KLi2NbO4 in I-42m by r²SCANh → heat of formation -2.50 eV atom⁻¹